Simulation summary

[r2SCAN] monoclinic (P21/c) Hf0.5Zr0.5O2 with La on 6.25% of the cation sites and compensating vacancies on 1.56% of the O sites, clamped to the polar phase's (001) plane at +3% biaxial strain, in its own lowest orientation, one quasi-random Hf15Zr15La2O63 cell (remark: not checked against measurements): computed bandgap (counting any defect levels) = 4.04 eV
[PBEsol on r²SCAN+rVV10 geometries] wurtzite GaN(0001) capacitor with shorted CoAl(110) electrodes, 8 cation planes in the film, lattice mismatch taken up by straining the CsCl-type CoAl, sharp-interface monodomain model (remark: the same calculation in r2SCAN+rVV10 missed its lab check; sensitive to spin; includes any change in the interface's bonding): change in electron Schottky barrier height on polarization reversal (P away from minus toward the electrode) = -0.75 eV